Relaxed structures from a DFT study of these cases:
- an O vacancy with added N near the interface of amorphous La2O3 on amorphous SiO2
- an O vacancy near the interface of amorphous La2O3 on amorphous SiO2

They can include metastable forms and reference structures, such as a clean host or a free molecule. Learned potentials proposed many of the starting structures, and made any amorphous part.

A periodic cell (La36NO123Si35, charge +5), relaxed in r2SCAN:
195
Lattice="11 0 0 0 11 0 0 0 26.0342" pbc="T T T"
O 4.848 5.816 0.345
O 1.01 8.141 0.349
O 5.92 8.168 0.25
La 1.459 0.826 0.377
La 8.863 2.969 0.644
O 7.565 10.983 0.634
La 10.527 6.281 0.687
O 10.125 0.476 0.819
O 2.896 3.311 0.765
O 0.293 3.496 0.972
O 3.085 10.375 1.03
La 2.923 7.163 1.355
O 6.174 3.242 1.469
O 8.828 5.026 2.091
La 7.411 9.012 2.249
O 5.486 10.624 2.291
O 1.074 6.079 2.494
La 6.403 5.306 2.621
O 9.656 8.576 2.736
O 8.839 2.116 2.834
O 1.546 1.065 3.115
La 6.64 1.499 3.136
La 2.333 4.03 3.099
La 10.232 0.03 3.329
O 4.082 5.605 3.253
La 3.351 10.565 3.334
O 2.812 8.357 3.368
O 6.453 7.547 3.85
La 9.519 4.017 4.094
La 0.215 7.498 4.197
O 8.013 10.513 4.166
O 7.052 3.904 4.42
O 3.35 3.092 5.002
O 0.773 4.241 4.974
La 4.189 7.271 4.978
O 10.292 1.68 5.122
O 0.136 9.691 5.253
O 6.043 1.289 5.443
O 9.348 6.482 5.414
La 1.541 1.773 5.61
La 7.806 8.435 5.722
O 3.085 10.725 5.803
O 1.902 7.341 6.036
La 5.378 3.571 6.09
La 8.356 1.181 6.19
O 5.526 8.409 6.651
O 4.231 5.635 6.828
La 1.905 5.101 6.891
La 1.547 9.443 6.957
La 5.128 10.784 7.096
O 7.749 10.369 7.356
La 9.087 5.503 7.542
O 9.117 2.942 7.712
O 1.856 2.707 7.846
O 6.767 4.798 7.819
O 5.492 2.062 8.127
O 8.011 7.553 8.058
O 0.24 5.709 8.337
La 5.769 6.703 8.428
O 0.147 10.653 8.684
O 3.419 10.735 8.823
La 10.86 2.127 9.259
La 7.355 3.005 9.288
La 9.075 9.626 9.252
La 3.492 2.061 9.386
N 2.938 7.563 10.044
O 8.793 1.21 10.132
O 2.923 6.322 10.124
O 8.8 4.983 10.229
La 1.671 10.039 10.511
La 0.09 5.839 10.588
O 10.751 8.407 10.663
O 1.875 1.236 10.819
O 0.607 3.643 10.803
O 5.88 6.664 10.959
O 3.45 8.152 11.057
O 3.823 3.684 11.415
O 8.203 9.681 11.442
O 6.372 2.708 11.476
La 6.145 8.771 11.87
La 7.764 5.305 12.244
La 8.146 1.036 12.329
Si 5.102 3.238 12.325
O 5.614 10.983 12.42
La 1.624 2.754 12.585
La 3.949 6.073 12.744
O 10.752 1.418 12.894
O 10.176 6.222 12.923
La 9.932 8.687 12.881
O 1.295 9.57 12.864
O 1.63 5.295 12.996
O 5.586 4.558 13.138
O 8.621 3.308 13.252
O 7.784 7.57 13.346
O 4.431 2.148 13.356
Si 4.815 0.589 13.682
Si 0.325 5.637 13.918
O 5.354 7.641 13.898
O 3.371 10.896 13.934
O 9.371 10.64 14.056
Si 1.978 10.101 14.229
Si 10.493 0.761 14.365
O 10.758 4.264 14.58
Si 9.329 3.427 14.703
Si 6.799 7.735 14.658
O 0.913 0.14 14.94
O 5.868 0.581 14.917
O 0.745 6.766 15.028
O 2.385 8.798 15.113
O 7.033 9.233 15.217
O 9.81 1.97 15.259
O 3.347 6.25 15.364
O 8.235 4.217 15.62
Si 2.111 7.334 15.728
O 7.2 6.643 15.77
Si 6.519 10.556 16.006
O 5.557 4.725 16.156
Si 7.135 5.141 16.396
Si 4.137 5.374 16.58
O 7.737 0.268 16.782
O 3.04 4.266 16.986
O 5.329 10.133 16.996
O 2.055 7.458 17.327
O 0.962 2.805 17.748
O 4.401 6.434 17.77
O 7.536 5.106 17.964
Si 8.264 1.082 18.08
O 9.871 1.28 18.084
O 7.535 2.528 18.173
Si 2.376 3.43 18.208
Si 3.276 7.425 18.418
O 3.452 2.288 18.59
Si 5.179 9.811 18.57
O 3.902 8.856 18.726
Si 10.725 2.487 18.754
O 9.728 3.772 18.894
Si 8.107 3.882 18.873
O 6.567 9.114 19.086
O 4.893 0.184 19.376
O 7.907 0.311 19.445
O 1.991 4.362 19.485
Si 3.795 1.276 19.802
O 2.742 6.836 19.795
Si 7.658 9.85 20.041
O 0.32 2.106 20.222
O 2.447 0.519 20.275
O 9.094 9.134 20.296
O 7.575 4.018 20.399
Si 2.51 5.444 20.557
O 4.404 2.179 21.017
Si 1.107 0.97 21.069
O 3.914 4.855 21.116
O 0.412 8.152 21.247
O 0.086 10.743 21.218
Si 10.322 9.342 21.353
O 6.872 10.032 21.443
O 1.521 5.839 21.795
Si 4.433 3.541 21.867
Si 7.468 3.796 21.979
Si 1.408 7.397 22.272
O 2.963 7.957 22.305
O 1.652 1.525 22.507
O 8.049 2.345 22.47
O 5.905 3.825 22.462
O 8.177 5.013 22.78
O 9.646 9.328 22.826
Si 6.404 9.963 22.935
O 3.528 3.336 23.222
O 4.86 9.556 23.237
Si 3.951 8.228 23.526
O 6.516 0.423 23.655
Si 2.506 2.144 23.718
O 0.894 7.703 23.789
O 7.262 8.883 23.783
Si 7.655 1.596 23.852
O 4.938 7.026 23.98
Si 8.852 8.649 24.016
Si 8.407 5.609 24.25
O 9.125 7.074 24.21
O 8.949 0.884 24.564
O 3.429 1.26 24.733
O 1.405 2.889 24.705
O 1.032 10.288 24.773
O 7.073 2.639 24.922
O 3.109 8.59 24.892
Si 1.407 8.766 24.945
O 6.99 5.853 25.064
O 9.361 4.751 25.195
Si 5.708 6.816 25.413
La 5.005 3.568 25.528
O 9.222 9.322 25.454
O 1.641 5.46 25.814
La 4.976 10.497 25.932
Si 8.981 10.884 25.883
Si 1.545 3.885 26.029

A periodic cell (La36NO123Si35, charge +4, net moment 1 μB), relaxed in r2SCAN:
195
Lattice="11 0 0 0 11 0 0 0 26.0342" pbc="T T T"
O 4.812 5.822 0.333
O 0.99 8.157 0.338
O 5.89 8.173 0.266
La 1.447 0.822 0.382
O 7.541 10.958 0.61
La 8.847 2.981 0.679
La 10.502 6.312 0.744
O 10.096 0.493 0.811
O 2.878 3.309 0.75
O 0.277 3.488 0.977
O 3.088 10.357 1.012
La 2.904 7.201 1.364
O 6.166 3.26 1.48
O 8.829 5.029 2.133
La 7.394 9.04 2.307
O 5.474 10.671 2.311
O 1.045 6.12 2.52
La 6.4 5.329 2.648
O 9.652 8.565 2.719
O 8.796 2.13 2.855
O 1.479 1.001 3.005
La 2.368 4.047 3.078
La 6.606 1.54 3.205
O 4.068 5.643 3.24
La 10.22 0.046 3.315
La 3.323 10.598 3.328
O 2.798 8.381 3.367
O 6.444 7.544 3.877
La 9.521 4.035 4.151
La 0.196 7.54 4.237
O 7.992 10.499 4.172
O 7.024 3.944 4.432
O 3.477 2.881 4.771
O 0.866 4.204 4.979
La 4.154 7.29 4.99
O 10.311 1.731 5.082
O 0.133 9.748 5.263
O 6.161 1.321 5.542
O 9.366 6.43 5.468
La 1.558 1.808 5.578
La 7.761 8.379 5.801
O 3.123 10.717 5.773
O 1.89 7.384 6.048
La 5.36 3.556 6.105
La 8.434 1.096 6.223
O 5.497 8.388 6.667
O 4.17 5.594 6.776
La 1.838 5.172 6.951
La 1.577 9.502 6.993
La 5.117 10.789 7.126
O 7.755 10.31 7.394
O 9.102 2.892 7.726
La 9.031 5.483 7.669
O 1.805 2.734 7.76
O 6.695 4.759 7.868
O 7.946 7.52 8.107
O 5.391 2.049 8.171
O 0.2 5.825 8.357
La 5.644 6.681 8.477
O 0.142 10.641 8.698
O 3.338 10.755 8.713
La 10.817 2.07 9.295
La 7.301 2.942 9.288
La 9.109 9.562 9.29
La 3.373 2.085 9.377
N 3.303 7.599 9.889
O 8.781 1.187 10.145
O 8.886 4.859 10.201
O 2.849 6.385 10.193
La 1.786 9.888 10.545
La 0.269 5.809 10.614
O 0.843 3.576 10.687
O 10.782 8.372 10.688
O 1.985 1.093 10.921
O 5.998 6.586 10.943
O 3.666 8.26 11.065
O 3.869 3.658 11.39
O 6.432 2.726 11.515
O 8.234 9.667 11.457
La 6.134 8.745 11.831
La 7.798 5.285 12.183
Si 5.139 3.256 12.332
La 8.152 1.018 12.351
O 5.669 10.988 12.412
La 1.717 2.682 12.59
La 3.937 6.107 12.579
O 10.761 1.47 12.889
O 10.223 6.191 12.882
La 9.946 8.658 12.889
O 1.291 9.558 12.896
O 1.644 5.207 13.017
O 5.583 4.596 13.122
O 8.627 3.305 13.275
O 7.804 7.536 13.345
O 4.471 2.151 13.357
Si 4.851 0.585 13.662
Si 0.343 5.613 13.915
O 5.356 7.657 13.857
O 3.404 10.892 13.906
O 9.428 10.644 14.057
Si 2.003 10.119 14.228
Si 10.525 0.789 14.353
O 10.729 4.305 14.65
Si 6.794 7.715 14.629
Si 9.325 3.432 14.724
O 0.969 0.208 14.916
O 5.892 0.566 14.91
O 0.771 6.795 14.973
O 2.398 8.841 15.152
O 7.047 9.206 15.222
O 9.828 1.974 15.27
O 3.357 6.27 15.345
O 8.213 4.182 15.656
Si 2.126 7.35 15.703
O 7.168 6.622 15.757
Si 6.534 10.535 15.995
O 5.536 4.698 16.161
Si 7.11 5.127 16.393
Si 4.121 5.376 16.552
O 7.744 0.257 16.783
O 3.013 4.275 16.962
O 5.338 10.131 16.989
O 2.043 7.444 17.309
O 0.948 2.807 17.749
O 4.388 6.422 17.761
O 7.507 5.107 17.968
Si 8.254 1.081 18.079
O 9.86 1.281 18.098
O 7.523 2.526 18.18
Si 2.364 3.441 18.19
Si 3.264 7.419 18.396
O 3.442 2.301 18.577
Si 5.166 9.811 18.558
O 3.889 8.855 18.7
Si 10.711 2.497 18.756
O 9.712 3.781 18.887
Si 8.089 3.887 18.871
O 6.547 9.113 19.096
O 4.869 0.184 19.363
O 7.887 0.312 19.443
O 1.983 4.373 19.47
Si 3.78 1.286 19.789
O 2.735 6.846 19.784
Si 7.642 9.852 20.043
O 0.303 2.124 20.228
O 2.428 0.537 20.264
O 9.083 9.139 20.285
O 7.574 4.028 20.404
Si 2.502 5.454 20.543
O 4.392 2.187 21.004
Si 1.092 0.984 21.069
O 3.903 4.861 21.106
O 0.406 8.166 21.235
O 0.071 10.755 21.21
Si 10.31 9.351 21.344
O 6.868 10.038 21.449
O 1.509 5.849 21.779
Si 4.418 3.547 21.862
Si 7.457 3.802 21.984
Si 1.399 7.407 22.261
O 2.956 7.96 22.295
O 1.641 1.533 22.507
O 8.037 2.35 22.47
O 5.892 3.829 22.453
O 8.161 5.01 22.8
O 9.628 9.332 22.812
Si 6.388 9.982 22.939
O 3.511 3.345 23.212
O 4.844 9.567 23.225
Si 3.94 8.238 23.521
O 6.487 0.448 23.646
Si 2.491 2.156 23.721
O 0.88 7.71 23.774
O 7.25 8.916 23.799
Si 7.64 1.606 23.855
O 4.936 7.044 23.975
Si 8.841 8.659 24.012
O 9.102 7.083 24.189
Si 8.391 5.619 24.269
O 8.929 0.873 24.548
O 3.416 1.276 24.732
O 1.385 2.907 24.697
O 1.021 10.294 24.754
O 7.068 2.651 24.927
O 3.09 8.589 24.88
Si 1.391 8.773 24.933
O 6.973 5.87 25.079
O 9.342 4.776 25.228
Si 5.684 6.826 25.422
O 9.236 9.325 25.443
La 4.994 3.571 25.551
O 1.613 5.471 25.842
Si 8.963 10.882 25.874
Si 1.519 3.892 26.031
La 4.988 10.506 25.95

A periodic cell (La36NO123Si35, charge +5), relaxed in r2SCAN:
195
Lattice="11 0 0 0 11 0 0 0 26.0342" pbc="T T T"
O 5.923 8.161 0.234
O 4.862 5.801 0.336
La 1.459 0.829 0.381
O 1.022 8.137 0.353
La 8.875 2.955 0.644
O 7.571 10.974 0.63
La 10.524 6.287 0.679
O 10.133 0.45 0.827
O 2.9 3.324 0.76
O 0.301 3.469 0.97
O 3.091 10.4 1.036
La 2.932 7.127 1.348
O 6.178 3.215 1.463
O 8.834 5.001 2.091
La 7.411 8.98 2.23
O 5.496 10.594 2.282
O 1.094 6.042 2.47
La 6.406 5.274 2.624
O 9.65 8.529 2.697
O 8.857 2.084 2.835
La 6.653 1.467 3.123
La 2.32 3.998 3.108
O 1.569 1.061 3.158
O 4.087 5.567 3.251
O 2.854 8.342 3.343
La 3.374 10.545 3.338
La 10.236 10.988 3.34
O 6.466 7.515 3.835
La 9.511 3.982 4.095
La 0.191 7.425 4.176
O 8.024 10.489 4.154
O 7.048 3.85 4.415
O 0.74 4.229 4.96
La 4.208 7.244 4.964
O 10.299 1.611 5.145
O 3.305 3.141 5.082
O 0.049 9.582 5.274
O 5.995 1.243 5.413
O 9.332 6.431 5.388
La 1.546 1.732 5.638
La 7.841 8.426 5.708
O 3.047 10.678 5.828
O 1.891 7.27 5.947
La 5.383 3.544 6.103
La 8.336 1.18 6.183
O 5.558 8.388 6.632
La 1.942 5.059 6.85
O 4.26 5.623 6.833
La 1.513 9.349 6.938
La 5.131 10.744 7.095
O 7.737 10.374 7.351
La 9.119 5.476 7.523
O 9.133 2.921 7.705
O 6.801 4.771 7.803
O 1.899 2.653 7.88
O 8.077 7.556 8.035
O 5.528 2.034 8.117
O 0.274 5.604 8.34
La 5.818 6.699 8.415
O 0.164 10.61 8.69
O 3.502 10.675 8.912
O 2.383 7.655 9.054
La 10.897 2.134 9.267
La 7.374 2.998 9.283
La 9.067 9.645 9.257
La 3.535 1.984 9.419
N 3.395 7.474 9.742
O 8.809 1.215 10.144
O 8.813 5.019 10.224
La 1.644 9.986 10.524
La 0.058 5.875 10.575
O 10.684 8.429 10.698
O 1.842 1.225 10.804
O 0.581 3.673 10.824
O 5.941 6.654 10.995
O 3.287 7.877 10.955
O 3.803 3.745 11.4
O 6.338 2.729 11.458
O 8.166 9.704 11.454
La 6.132 8.778 11.857
La 7.751 5.33 12.236
La 8.129 1.054 12.332
Si 5.074 3.27 12.308
O 5.559 10.982 12.408
La 1.609 2.77 12.573
La 3.956 6.109 12.825
O 10.745 1.439 12.913
O 10.172 6.248 12.925
La 9.902 8.71 12.902
O 1.278 9.574 12.883
O 1.638 5.332 12.996
O 5.566 4.568 13.154
O 4.391 2.164 13.317
O 8.598 3.318 13.255
O 7.764 7.584 13.357
Si 4.779 0.608 13.67
Si 0.323 5.658 13.913
O 5.337 7.675 13.925
O 3.335 10.927 13.956
O 9.338 10.677 14.062
Si 1.951 10.115 14.249
Si 10.471 0.785 14.38
O 10.757 4.275 14.556
Si 9.321 3.451 14.697
Si 6.791 7.767 14.673
O 5.845 0.609 14.898
O 0.875 0.137 14.964
O 0.737 6.771 15.044
O 2.371 8.812 15.13
O 7.028 9.27 15.214
O 9.796 2 15.273
O 3.341 6.269 15.38
O 8.241 4.265 15.614
Si 2.096 7.348 15.745
O 7.189 6.683 15.793
Si 6.503 10.593 15.994
O 5.56 4.751 16.16
Si 7.138 5.174 16.404
Si 4.139 5.39 16.595
O 7.723 0.305 16.767
O 3.044 4.28 16.993
O 5.32 10.161 16.989
O 2.047 7.465 17.345
O 0.961 2.823 17.75
O 4.402 6.45 17.782
O 7.539 5.126 17.971
Si 8.26 1.101 18.071
O 9.868 1.296 18.079
O 7.534 2.548 18.168
Si 2.376 3.443 18.213
Si 3.275 7.44 18.429
O 3.451 2.3 18.591
Si 5.178 9.829 18.562
O 3.9 8.875 18.721
Si 10.724 2.499 18.754
O 9.727 3.785 18.899
Si 8.107 3.897 18.876
O 6.566 9.127 19.074
O 4.896 0.198 19.374
O 7.905 0.321 19.432
O 1.995 4.376 19.489
Si 3.795 1.286 19.801
O 2.751 6.85 19.809
Si 7.657 9.861 20.032
O 0.321 2.112 20.22
O 2.448 0.526 20.267
O 9.092 9.145 20.289
O 7.57 4.018 20.401
Si 2.516 5.454 20.565
O 4.402 2.187 21.018
Si 1.108 0.974 21.064
O 3.92 4.864 21.122
O 0.411 8.155 21.245
O 0.087 10.747 21.21
Si 10.322 9.347 21.346
O 6.871 10.043 21.435
O 1.524 5.846 21.801
Si 4.435 3.546 21.872
Si 7.471 3.786 21.98
Si 1.407 7.406 22.274
O 2.961 7.967 22.305
O 1.657 1.524 22.503
O 8.051 2.332 22.465
O 5.909 3.82 22.468
O 8.191 4.998 22.777
O 9.65 9.332 22.821
Si 6.412 9.956 22.93
O 3.527 3.339 23.222
O 4.867 9.552 23.234
Si 3.954 8.228 23.525
O 6.531 0.409 23.662
Si 2.509 2.141 23.716
O 0.895 7.712 23.791
O 7.268 8.863 23.761
Si 7.667 1.587 23.853
O 4.932 7.017 23.974
Si 8.858 8.64 24.005
Si 8.418 5.602 24.244
O 9.139 7.065 24.195
O 8.963 0.879 24.569
O 3.436 1.26 24.729
O 1.406 2.879 24.703
O 1.038 10.289 24.78
O 7.086 2.634 24.918
O 3.116 8.594 24.894
O 6.998 5.852 25.049
Si 1.414 8.768 24.951
O 9.366 4.747 25.198
Si 5.713 6.806 25.401
O 9.22 9.309 25.446
La 5.011 3.552 25.523
O 1.62 5.454 25.791
La 4.978 10.49 25.929
Si 8.988 10.871 25.884
Si 1.543 3.881 26.023

A periodic cell (La36NO123Si35, charge +5), relaxed in HSE06:
195
Lattice="11 0 0 0 11 0 0 0 26.0342" pbc="T T T"
Si 1.387 3.795 0.098
O 4.478 5.878 0.158
O 0.867 8.143 0.188
O 5.823 8.116 0.19
La 1.363 0.616 0.419
O 7.43 10.866 0.612
O 2.866 3.423 0.716
La 10.287 6.396 0.66
O 9.975 0.403 0.839
La 8.844 2.858 0.754
O 3.04 10.1 0.972
O 0.264 3.194 1.137
La 2.663 7.129 1.157
O 5.789 3.425 1.832
O 9.021 4.932 2.109
La 7.314 8.89 2.295
O 5.422 10.423 2.283
O 0.854 6.026 2.419
O 9.607 8.507 2.712
O 1.292 0.365 2.907
O 8.639 2.115 2.947
La 3.525 3.787 2.976
La 6.362 1.324 3.202
La 7.05 5.125 3.319
O 2.941 7.942 3.328
La 3.299 10.322 3.264
La 10.08 10.964 3.317
La 10.66 3.972 3.602
O 3.828 1.779 3.796
O 6.715 7.423 4.033
La 0.447 7.551 4.125
O 7.819 10.467 4.085
O 4.92 5.047 4.337
O 1.904 3.881 4.715
O 10.66 1.841 4.992
O 10.562 5.67 5.224
La 4.41 7.239 5.182
O 7.701 4.087 5.272
La 1.921 1.699 5.409
O 6.169 1.51 5.539
O 10.739 9.472 5.508
O 3.114 10.558 5.819
La 8.003 8.8 5.856
La 8.502 1.598 5.965
O 2.013 7.416 6.083
La 5.554 3.77 6.363
O 5.694 8.56 6.743
La 1.861 5.194 6.824
La 9.059 5.241 7.004
La 1.487 9.465 6.994
O 4.34 5.763 7.061
La 5.263 10.9 7.118
O 7.884 10.643 7.316
O 2.254 2.783 7.603
O 9.128 2.89 7.749
O 8.223 7.376 7.706
O 6.845 4.803 7.988
O 5.678 2.139 8.244
O 0.056 5.002 8.255
La 6.035 6.836 8.506
O 0.377 10.815 8.722
O 3.637 10.863 8.917
La 0.118 2.415 9.069
La 9.261 10.094 9.317
La 3.688 2.139 9.396
La 7.511 3.081 9.436
O 2.376 6.42 9.353
N 2.531 7.6 9.66
O 9.148 1.363 10.183
La 10.794 5.903 10.382
O 8.582 5.119 10.486
O 10.738 8.61 10.638
La 1.893 10.224 10.586
O 1.896 1.465 10.717
O 2.956 7.812 10.818
O 0.42 3.798 10.863
O 5.734 7.04 10.996
O 3.933 3.719 11.395
O 8.232 9.953 11.458
O 6.41 2.535 11.553
La 6.2 9.02 12.001
Si 5.171 3.217 12.339
O 4.671 10.733 12.272
La 8.49 1.25 12.369
La 1.643 2.907 12.514
La 7.832 5.454 12.534
La 4.044 6.169 12.665
La 10.04 8.822 12.835
O 10.283 6.318 12.854
O 1.748 5.344 13.02
O 1.369 9.74 12.951
O 10.946 1.468 13.124
O 5.661 4.58 13.076
O 4.455 2.171 13.378
O 8.723 3.426 13.364
O 7.913 7.783 13.436
Si 4.557 0.558 13.646
Si 0.411 5.718 13.867
O 5.476 7.655 13.921
O 9.348 10.77 14.062
O 3.16 0.22 14.377
Si 1.933 10.159 14.411
Si 10.521 0.782 14.542
O 5.906 0.298 14.554
O 10.819 4.387 14.607
Si 6.889 7.79 14.728
Si 9.437 3.51 14.816
O 0.795 6.857 14.971
O 2.488 8.807 15.135
O 0.736 10.936 15.222
O 3.39 6.241 15.343
O 9.883 2.051 15.375
O 7.056 9.178 15.509
O 7.303 6.579 15.697
Si 2.165 7.336 15.707
O 8.318 4.22 15.755
Si 6.487 10.625 15.942
O 5.603 4.725 16.16
Si 7.17 5.149 16.448
O 7.66 0.495 16.63
Si 4.157 5.345 16.555
O 3.073 4.214 16.948
O 5.277 10.429 16.978
O 2.053 7.38 17.306
O 4.417 6.402 17.746
O 0.884 2.864 17.758
Si 8.176 1.188 18.007
O 7.508 5.19 18.03
O 9.783 1.356 18.102
O 7.468 2.633 18.172
Si 2.332 3.443 18.173
Si 3.296 7.409 18.366
O 3.865 8.884 18.522
Si 5.092 9.907 18.498
O 3.332 2.265 18.628
Si 10.66 2.543 18.782
Si 8.052 3.945 18.929
O 9.668 3.826 18.962
O 6.457 9.17 19.026
O 7.754 0.358 19.312
O 4.741 0.17 19.436
O 1.981 4.443 19.398
O 2.848 6.86 19.787
Si 3.645 1.262 19.852
Si 7.549 9.918 19.966
O 0.255 2.148 20.244
O 8.995 9.228 20.211
O 2.301 0.503 20.325
O 7.49 4.015 20.448
Si 2.472 5.477 20.514
Si 0.984 1 21.128
O 4.236 2.16 21.077
O 0.341 8.252 21.099
O 3.765 4.818 21.223
Si 10.201 9.38 21.297
O 10.909 10.82 21.3
O 6.81 10.124 21.392
O 1.388 5.904 21.649
Si 4.287 3.499 21.955
Si 7.343 3.783 22.02
Si 1.302 7.456 22.121
O 2.857 8 22.183
O 5.782 3.782 22.497
O 1.555 1.549 22.556
O 7.935 2.363 22.567
O 9.517 9.175 22.749
O 8.037 4.999 22.827
Si 6.293 10.018 22.867
O 4.746 9.596 23.122
O 3.443 3.278 23.349
Si 3.854 8.256 23.395
O 6.383 0.448 23.648
O 0.766 7.712 23.635
O 7.134 8.939 23.729
Si 2.394 2.086 23.822
Si 7.533 1.587 23.927
O 4.871 7.088 23.855
Si 8.698 8.61 23.974
Si 8.2 5.552 24.317
O 8.877 7.037 24.287
O 8.828 0.842 24.587
O 2.976 8.556 24.749
O 0.914 10.281 24.667
O 3.301 1.167 24.81
O 1.273 2.776 24.822
Si 1.286 8.761 24.784
O 6.971 2.561 25.081
O 6.729 5.736 25.061
O 9.128 4.722 25.306
Si 5.507 6.808 25.342
O 9.133 9.283 25.392
La 4.972 3.64 25.594
O 1.257 5.354 25.846
La 4.917 10.386 25.898
Si 8.847 10.814 25.878

A periodic cell (La36NO123Si35, charge +4, net moment 1 μB), relaxed in HSE06:
195
Lattice="11 0 0 0 11 0 0 0 26.0342" pbc="T T T"
Si 1.54 3.858 0.014
O 4.817 5.839 0.347
O 1.002 8.106 0.317
O 5.868 8.195 0.275
La 1.45 0.788 0.385
O 7.545 10.946 0.624
La 8.836 2.985 0.688
La 10.564 6.234 0.728
O 10.096 0.503 0.819
O 2.873 3.257 0.791
O 0.265 3.514 0.967
O 3.086 10.324 1.017
La 2.923 7.24 1.377
O 6.177 3.293 1.506
O 8.861 5.017 2.151
La 7.385 9.075 2.341
O 5.464 10.729 2.307
O 1.081 6.153 2.53
La 6.43 5.344 2.679
O 9.626 8.618 2.771
O 8.791 2.143 2.857
O 1.469 0.959 3.003
La 2.394 4.106 3.085
La 6.606 1.563 3.218
O 4.099 5.659 3.248
La 10.212 0.05 3.323
La 3.325 10.602 3.319
O 2.876 8.393 3.373
O 6.453 7.558 3.889
La 9.519 4.009 4.152
La 0.151 7.541 4.239
O 7.97 10.536 4.173
O 7.024 3.965 4.446
O 3.468 2.942 4.782
O 0.857 4.205 4.952
La 4.161 7.284 4.999
O 10.305 1.721 5.091
O 0.138 9.729 5.237
O 6.163 1.349 5.542
La 1.563 1.837 5.543
O 9.366 6.45 5.488
La 7.75 8.383 5.818
O 3.117 10.76 5.763
O 1.879 7.386 6.032
La 5.361 3.57 6.115
La 8.42 1.1 6.222
O 5.492 8.4 6.667
O 4.154 5.596 6.793
La 1.826 5.178 6.922
La 1.571 9.515 6.944
La 5.11 10.795 7.103
O 7.77 10.308 7.377
O 1.805 2.725 7.733
O 9.084 2.896 7.721
La 9.022 5.492 7.675
O 6.689 4.768 7.872
O 7.938 7.521 8.092
O 5.401 2.047 8.158
O 0.198 5.784 8.347
La 5.652 6.689 8.48
O 0.149 10.607 8.668
O 3.364 10.745 8.698
La 3.373 2.053 9.327
La 10.825 2.055 9.261
La 7.302 2.947 9.274
La 9.111 9.566 9.278
N 3.33 7.602 9.954
O 8.797 1.197 10.126
O 8.848 4.9 10.199
O 2.81 6.432 10.283
La 1.776 9.883 10.518
La 0.257 5.807 10.6
O 0.773 3.579 10.674
O 10.773 8.385 10.665
O 1.915 1.097 10.832
O 6.002 6.618 10.934
O 3.675 8.279 11.094
O 3.86 3.588 11.332
O 8.228 9.667 11.427
O 6.43 2.696 11.483
La 6.143 8.749 11.855
La 7.786 5.299 12.171
La 8.166 1.027 12.319
Si 5.129 3.225 12.285
La 1.699 2.683 12.521
O 5.692 10.98 12.455
La 3.937 6.11 12.599
O 10.768 1.488 12.888
O 10.243 6.212 12.862
La 9.943 8.669 12.852
O 1.276 9.577 12.865
O 5.564 4.581 13.048
O 1.645 5.189 13.014
O 4.474 2.145 13.342
O 8.605 3.312 13.262
O 7.816 7.549 13.35
Si 4.84 0.585 13.676
Si 0.343 5.611 13.902
O 5.377 7.625 13.859
O 3.382 10.898 13.878
O 9.423 10.655 14.01
Si 1.986 10.118 14.204
Si 10.518 0.793 14.336
O 10.701 4.317 14.631
Si 6.808 7.713 14.637
Si 9.309 3.432 14.707
O 0.947 0.188 14.908
O 5.829 0.557 14.959
O 0.776 6.777 14.973
O 2.387 8.828 15.109
O 9.815 1.975 15.249
O 7.026 9.21 15.227
O 3.353 6.266 15.351
O 8.201 4.173 15.648
Si 2.123 7.35 15.696
O 7.194 6.624 15.762
Si 6.512 10.53 16.016
O 5.542 4.721 16.161
Si 7.12 5.129 16.395
Si 4.12 5.377 16.557
O 7.725 0.267 16.783
O 3.029 4.262 16.969
O 5.346 10.099 17.027
O 2.048 7.472 17.298
O 0.958 2.787 17.75
O 4.377 6.424 17.761
O 7.522 5.098 17.968
Si 8.253 1.077 18.08
O 9.859 1.277 18.096
O 7.531 2.522 18.208
Si 2.372 3.422 18.188
Si 3.256 7.418 18.398
O 3.445 2.28 18.575
Si 5.167 9.792 18.594
O 3.889 8.84 18.734
Si 10.718 2.485 18.754
O 9.73 3.774 18.879
Si 8.11 3.886 18.878
O 6.542 9.092 19.136
O 4.866 0.169 19.386
O 7.892 0.289 19.431
O 1.986 4.351 19.466
Si 3.781 1.278 19.796
O 2.714 6.824 19.769
Si 7.653 9.841 20.052
O 0.303 2.112 20.228
O 2.429 0.537 20.276
O 9.097 9.135 20.285
O 7.618 4.042 20.415
Si 2.487 5.438 20.537
O 4.389 2.189 21.002
Si 1.095 0.983 21.079
O 3.874 4.848 21.126
O 0.428 8.176 21.224
O 0.075 10.755 21.225
Si 10.323 9.347 21.343
O 6.896 10.047 21.462
O 1.494 5.846 21.765
Si 4.418 3.541 21.867
Si 7.463 3.824 21.991
Si 1.413 7.404 22.246
O 2.974 7.941 22.288
O 5.894 3.849 22.423
O 1.649 1.532 22.515
O 8.028 2.377 22.504
O 8.148 5.036 22.816
O 9.64 9.311 22.807
Si 6.403 9.977 22.945
O 3.543 3.312 23.233
O 4.859 9.557 23.218
Si 3.951 8.232 23.514
O 6.497 0.439 23.658
Si 2.509 2.133 23.734
O 0.896 7.701 23.756
O 7.264 8.909 23.796
Si 7.621 1.621 23.877
O 4.943 7.046 23.985
Si 8.854 8.662 24.016
O 9.117 7.09 24.219
Si 8.385 5.637 24.284
O 8.916 0.915 24.582
O 3.414 1.244 24.749
O 1.408 2.881 24.715
O 1.022 10.268 24.776
O 3.096 8.587 24.864
Si 1.401 8.749 24.926
O 7.023 2.644 24.953
O 6.978 5.902 25.101
O 9.32 4.771 25.236
Si 5.682 6.845 25.434
O 9.245 9.353 25.429
La 4.986 3.589 25.61
O 1.669 5.431 25.862
Si 8.961 10.895 25.884
La 4.986 10.505 25.962
